First-principles data

1. CuLu₂B₄O₁₀ in P2₁/c: r2SCAN+U magnetic moment at the Cu site 0.71 Bohr magnetons